DFT results

When B2CS in R3m is calculated with PET-MAD-S 1.6 (machine-learned potential) (remark: without LO-TO splitting), the highest zone-center phonon is 1058 cm⁻¹.
When orthorhombic ordered Sn0.5Si0.5O2 in Cmmm is calculated with DFT-PBE (remark: doubtful; without LO-TO splitting), the highest zone-center phonon is 804 cm⁻¹.